Calculated properties

Crystal, Case, Method, Remark, log10 of the forward rate constant in s⁻¹ at 200 °C, log10 of the forward rate constant in s⁻¹ at 300 °C, log10 of the forward rate constant in s⁻¹ at 400 °C
bond-breaking step H2O2* → OOH* + hydrogen adatom on rhodium (111) with a preadsorbed PF3 density of 3.0 nm⁻², slab area 1.01 × 10⁻¹⁴ cm² per cell, harmonic transition-state theory on RPBE//rev-vdW-DF2, "only an estimate, as no saddle converged; further bonds break past the saddle", 6.0, 7.0, 7.7